compound & space group & case & theory & result & experiment \\
\hline
As₃GaInPtSr₂ & P3m1 & (011̄1) facet & r2SCAN & surface energy 0.80 J/m2 & - \\
Mg₂N₉Zr₇ & P3̄m1 & - & r2SCAN & phonon-limited resistivity at 300 K along the best direction 31.18 μΩ cm; ratio of the highest to the lowest resistivity by direction 58.45; phonon-limited resistivity at 77 K by Ziman's formula in r2SCAN 4.70 μΩ cm; rise of the phonon-limited resistivity with temperature at 300 K in r2SCAN 0.419 % per K; Drude lifetime of the electrons at 300 K in r2SCAN 4.7 fs; plasma energy in r2SCAN 4.72 eV & - \\
Cu₇Mn & Fm3̄m & - & r2SCAN & largest atomic moment 3.89 μB; magnetisation 0.00 T; size of the spin polarisation at Fermi level 0.00 %; lead of parallel spins over the best other order -39 meV per magnetic atom & - \\
Mg₃Nb₂O₈ & P2/c & (100) facet & r2SCAN & ionization energy 6.13 eV & - \\
K₄Te₄Zr & P2₁/c & - & r2SCAN & shear modulus 6 GPa; Young's modulus 15 GPa & - \\
silver gallium telluride & I4̄2d & temperature: 300 & Boltzmann equation in r²SCAN+rVV10 & mean lattice thermal conductivity in r2SCAN with dispersion forces at 300 K 1.56 W/(m K); lattice thermal conductivity in its worst direction at 300 K by the Boltzmann equation in r2SCAN 1.52 W/(m K); ratio of the best direction's lattice thermal conductivity to the worst's at 300 K by the Boltzmann equation in r2SCAN 1.04; mean width of the phonons, as a share of their frequency, at 300 K by the Boltzmann equation in r2SCAN 3.33 %; share of the lattice thermal conductivity that is tunnelling between modes at 300 K by the Boltzmann equation in r2SCAN 5.81 % & thermal conductivity = 1 W/(m K) (chalcopyrite, 300 K) \\
Al₃Cu & Cmcm & - & r2SCAN & ratio of the second-greatest to the greatest of the three principal plasma energies 0.85; share of sunlight that a flat surface absorbs 25 %; transmittance of daylight through a film 10 nm thick 13 %; plasmonic quality −ε1/ε2 at 350 nm 1.29; reflectance at 350 nm 74 %; contrast of the reflectance between polarisations at 350 nm 2 points & - \\
Au₁₆Ca₉La₆Li₁₀Mg₄Te₁₅ & P4/mmm & wavelength: 633, thickness: 10 & r²SCAN, from the optical spectrum & plasma energy of the free electrons 3.28 eV & - \\
BiCuSeTe & R3m & - & r2SCAN & volume 27.9 Å³/atom & - \\
SmCuO3 & Pnma & - & Meep, on r²SCAN+U with the gap of HSE06 & wire-grid extinction ratio at 365 nm 15.6 dB; wire-grid transmittance at 365 nm 69 % & - \\
AgPbF3 & Pnma & - & r²SCAN+rVV10 & volume 17.0 Å³/atom & - \\
Ti2O2N & C2/m & wavelength: 555, thickness: 200 & PBEsol & contrast of the reflectance between polarisations at 555 nm 28 points & - \\